First-principles data

According to r2SCAN+rVV10, VPdTe4 (space group Cm) has a log moment slope with log volume of 0.12 and a hydrostatic bulk modulus of 30.2 GPa.
At the DFT-r2SCAN level, SrLa4Zn5 (space group P4/mmm) shows a log moment slope with log volume of 2.70 and a hydrostatic bulk modulus of 44.1 GPa.
According to DFT-r2SCAN, Y2CoGa (space group Amm2) has a log moment slope with log volume of 1.23 and a hydrostatic bulk modulus of 62.5 GPa.
At the r2SCAN+rVV10 level, VSbS4 (space group C2/m) shows a log moment slope with log volume of 0.16 and a hydrostatic bulk modulus of 26.9 GPa.